Task: estimate the ωB97M-V//ωB97X-D3(BJ) result for the gas-phase dissociation SiH2(OiPr)⁻ → SiH2 + OiPr⁻ (remark: not checked against measurements).
Answer: dissociation energy at 0 K 3.29 eV

Task: estimate the ωB97M-V/SMD//B3LYP-D4 with no outer waters result for the [Fe(H3SiO4)(H2O)5]2+ cation in aqueous media (octahedral, sextet, ligand bound by 1 O, protonated at O ×3; ligand, in any protonation state: silicate).
Answer: intrinsic atomic orbital charge on Fe 1.95 e, intrinsic atomic orbital charge on the H3SiO4 ligand -0.51 e, mean intrinsic atomic orbital charge per water ligand 0.11 e, intrinsic atomic orbital charge on the most positive H 0.451 e and spin population on Fe 4.34

Task: estimate the RPBE//rev-vdW-DF2 result for SiCl3CH3 adsorbed on W(110) (remark: the same calculation in rev-vdW-DF2 missed its lab check).
Answer: adsorption energy (negative if bound) 0.39 eV and formation energy (against CH4(g), SiH4(g), HCl(g) and H2(g)) -1.57 eV

Q: What does transition-state theory on ωB97M-V//r2SCAN+rVV10 give for the reaction OH* + toluidine → C7H8N* + H2O (toluidine = p-toluidine) on methylated amorphous SiO2 (a model of SiOCH), with 2.8 Si-CH3 and 1.4 OH per nm² (1.45 nm² cell, gas at 10 Pa) (remark: not checked against measurements; one patch of a glass that a learned potential made; the slab may have a lower form)?
A: The Arrhenius activation energy of desorption of the gaseous product (250 °C) is 0.22 eV and the log10 of the rate constant of desorption of the gaseous product in s⁻¹ (250 °C) is 12.3.

Q: What does r2SCAN+rVV10 give for the etch reaction 1/2 In2O3(s) + 3 CH3COOH(g) → In(CH3COO)3(g) + 1.5 H2O(g) of bulk In2O3 in Ia-3?
A: The overall reaction energy per atom removed is 0.21 eV.

Q: What does PBEsol + Boltzmann transport with a constant mean free path give for IrSn4 in I41/acd (r2SCAN structure) (remark: the same calculation in r2SCAN missed its lab check)?
A: The ordinary weak-field Hall coefficient at 295 K (negative if electron-like) (field along a) is 4.08 ×10⁻¹⁰ m³/C, the ordinary weak-field Hall coefficient at 295 K (negative if electron-like) (field along c) is 3.08 ×10⁻¹⁰ m³/C and the ordinary weak-field Hall coefficient at 295 K (negative if electron-like) (averaged over directions) is 3.74 ×10⁻¹⁰ m³/C.

Q: What does r2SCAN meta-GGA give for an O atom (neighbours Ga at 1.95 Å (which has 5 O), Zn at 2.06 Å (4 O), In at 2.12 Å (5 O), In at 2.29 Å (5 O); 1.58 Å from the defect) at an O vacancy (charge +2; the missing O was bonded to 1 In, 1 Ga and 2 Zn; nearest metals Ga at 2.0 Å, Zn at 2.1 Å, Zn at 2.2 Å, In at 2.4 Å and Ga at 3.5 Å) in glassy InGaZnO4 (remark: not checked against measurements; a learned potential made the glass; without the cell's charged background, about 0.2 eV higher per unit of positive charge; with the core hole its sign may differ)?
A: The initial-state O 1s binding-energy shift (relative to its element's mean in the defect-free film) is 0.84 eV and the initial-state O 1s binding-energy shift (relative to the same atom without the defect) is 1.16 eV.

Q: What does optB88-vdW//rev-vdW-DF2 give for cyclic surface species [C(C(C)(CH2))CHCHC(CH2)CHCH] on Ru(0001) (remark: the same calculation in rev-vdW-DF2 missed its lab check)?
A: The formation energy (against CH4(g) and H2(g)) is 7.99 eV.